First-principles data

Crystal; System; Theory; Result
reactant complex (RC) of the protolysis MoO(NH2)2Cl2(g) + NH3(g) → MoO(NH2)3Cl(g) + HCl(g); singlet state; ωB97X-D3(BJ); "H–Cl distance (bond formed in the reaction) 2.63 angstrom; H-Cl Mayer bond order (bond formed by the reaction) 0.03"
RhCl3···SiHCl3 precursor complex on the gas-phase silylation pathway to Rh(SiCl3)Cl2 + HCl; singlet state; ωB97X-D3(BJ); "H–Cl distance (bond formed in the reaction) 2.26 angstrom; H-Cl Mayer bond order (bond formed by the reaction) 0.06"
the product complex of the gas-phase protolysis NbH3Cl2 + H2 → NbH4Cl + HCl; singlet; ωB97X-D3(BJ); "H–Cl distance (bond formed in the reaction) 1.29 angstrom; H-Cl Mayer bond order (bond formed by the reaction) 0.94"
transition state for the gas-phase protolysis reaction Ta(OH)2Cl3 + H2O → Ta(OH)3Cl2 + HCl; on the singlet potential energy surface; ωB97X-D3(BJ); "H···Cl separation in the nascent bond 1.39 angstrom; Mayer bond order (MBO) of the H–Cl bond being formed 0.73"